Simulation summary

HISS predicts that C at the O position complexed with H in an interstitial position in monoclinic hafnium oxide (on the O site with 3 Hf neighbours at a mean 2.08 Å, net spin 0 μB at charge +3 and 1 μB at charge +2, in a metastable form at charge +2) (remark: it has rearranged away from the named sites; one charge is never the lowest (negative U)) has a mass-weighted displacement ΔQ between the charge states (+3/+2) of 3.56 amu^½ Å and a largest displacement of an atom between the charge states (+3/+2) of 0.28 Å. HISS gives Na at the Ga position in α-gallium nitride (net spin 1 μB at charge -1 and 0 μB at charge -2) a mass-weighted displacement ΔQ between the charge states (-1/-2) of 1.78 amu^½ Å and a largest displacement of an atom between the charge states (-1/-2) of 0.12 Å. HISS gives O at the N position in beta-silicon nitride (on the N site with 3 Si neighbours at a mean 1.74 Å, net spin 1 μB at charge -2 and 0 μB at charge -3, in a metastable form at charge -2) (remark: it has rearranged away from the named sites; one charge is never the lowest (negative U)) a mass-weighted displacement ΔQ between the charge states (-2/-3) of 1.47 amu^½ Å and a largest displacement of an atom between the charge states (-2/-3) of 0.19 Å. DFT (r2SCAN) predicts that interstitial O in 4H-SiC [P63mc] (net spin 1 μB at charge -1 and 0 μB at charge -2, in a metastable form at charge -1) (remark: one charge is never the lowest (negative U)) has a mass-weighted displacement ΔQ between the charge states (-1/-2) of 1.18 amu^½ Å and a largest displacement of an atom between the charge states (-1/-2) of 0.14 Å. DFT (r2SCAN) predicts that an O-site vacancy in ordered Hf<sub>0.5</sub>Zr<sub>0.5</sub>O<sub>2</sub> [Pc, no. 7] (on the O site with 2 Hf + 2 Zr neighbours at a mean 2.19 Å, net spin 1 μB at charge +1 and 0 μB at charge 0, in a metastable form at charge +1) has a mass-weighted displacement ΔQ between the charge states (+1/0) of 2.72 amu^½ Å and a largest displacement of an atom between the charge states (+1/0) of 0.11 Å. DD-r²SCAN predicts that Pb at the Si position in alpha-quartz silica [P3<sub>2</sub>21, no. 154] (net spin 0 μB at charge 0 and 1 μB at charge -1) has a mass-weighted displacement ΔQ between the charge states (0/-1) of 6.27 amu^½ Å and a largest displacement of an atom between the charge states (0/-1) of 0.65 Å. HISS gives Pd at the Al position in sapphire (alumina) (net spin 2 μB at charge -1 and 1 μB at charge -2) a mass-weighted displacement ΔQ between the charge states (-1/-2) of 2.77 amu^½ Å and a largest displacement of an atom between the charge states (-1/-2) of 0.22 Å. hybrid DFT (HSE06) predicts that W at the Zr position in m-zirconia (net spin 0 μB at charge +2 and 1 μB at charge +1) has a mass-weighted displacement ΔQ between the charge states (+2/+1) of 1.42 amu^½ Å and a largest displacement of an atom between the charge states (+2/+1) of 0.13 Å.